DFT results

SrLa2ZrO6 (space group R3) was studied in r2SCAN, where its vibrational contribution to the free energy at 50 K equals 52 meV/atom, its vibrational contribution to the free energy at 100 K equals 50 meV/atom, its vibrational contribution to the free energy at 200 K equals 37 meV/atom, its vibrational contribution to the free energy at 298 K equals 17 meV/atom, its vibrational contribution to the free energy at 600 K equals -86 meV/atom and its vibrational contribution to the free energy at 1000 K equals -280 meV/atom.
Within r2SCAN, LaFeSi (space group P4/nmm) is found to have a vibrational contribution to the free energy at 50 K of 33 meV/atom, a vibrational contribution to the free energy at 100 K of 29 meV/atom, a vibrational contribution to the free energy at 200 K of 9 meV/atom, a vibrational contribution to the free energy at 298 K of -20 meV/atom, a vibrational contribution to the free energy at 600 K of -154 meV/atom and a vibrational contribution to the free energy at 1000 K of -391 meV/atom.
Within r2SCAN, metavariscite (AlPO4·2H2O) is found to have a vibrational contribution to the free energy at 50 K of 168 meV/atom, a vibrational contribution to the free energy at 100 K of 168 meV/atom, a vibrational contribution to the free energy at 200 K of 163 meV/atom, a vibrational contribution to the free energy at 298 K of 154 meV/atom, a vibrational contribution to the free energy at 600 K of 102 meV/atom and a vibrational contribution to the free energy at 1000 K of -11 meV/atom.
Within r2SCAN, ZnInGaO4 (space group R3m) is found to have a vibrational contribution to the free energy at 50 K of 64 meV/atom, a vibrational contribution to the free energy at 100 K of 63 meV/atom, a vibrational contribution to the free energy at 200 K of 54 meV/atom, a vibrational contribution to the free energy at 298 K of 37 meV/atom, a vibrational contribution to the free energy at 600 K of -49 meV/atom and a vibrational contribution to the free energy at 1000 K of -220 meV/atom.
Within r2SCAN, Al(SO4)F (space group C2/c) is found to have a vibrational contribution to the free energy at 50 K of 99 meV/atom, a vibrational contribution to the free energy at 100 K of 98 meV/atom, a vibrational contribution to the free energy at 200 K of 93 meV/atom, a vibrational contribution to the free energy at 298 K of 82 meV/atom, a vibrational contribution to the free energy at 600 K of 17 meV/atom and a vibrational contribution to the free energy at 1000 K of -119 meV/atom.
Within r2SCAN+rVV10, AgCd2GaSe4 (space group I-42m) is found to have a vibrational contribution to the free energy at 50 K of 23 meV/atom, a vibrational contribution to the free energy at 100 K of 16 meV/atom, a vibrational contribution to the free energy at 200 K of -11 meV/atom, a vibrational contribution to the free energy at 298 K of -49 meV/atom, a vibrational contribution to the free energy at 600 K of -211 meV/atom and a vibrational contribution to the free energy at 1000 K of -484 meV/atom.
MgZrIrIn (space group F-43m) was studied in r2SCAN, where its vibrational contribution to the free energy at 50 K equals 31 meV/atom, its vibrational contribution to the free energy at 100 K equals 27 meV/atom, its vibrational contribution to the free energy at 200 K equals 8 meV/atom, its vibrational contribution to the free energy at 298 K equals -22 meV/atom, its vibrational contribution to the free energy at 600 K equals -158 meV/atom and its vibrational contribution to the free energy at 1000 K equals -396 meV/atom.
C2H8Li2N8O8 (space group C2/c) was studied in r2SCAN+rVV10, where its vibrational contribution to the free energy at 50 K equals 169 meV/atom, its vibrational contribution to the free energy at 100 K equals 168 meV/atom, its vibrational contribution to the free energy at 200 K equals 162 meV/atom, its vibrational contribution to the free energy at 298 K equals 151 meV/atom, its vibrational contribution to the free energy at 600 K equals 93 meV/atom and its vibrational contribution to the free energy at 1000 K equals -27 meV/atom.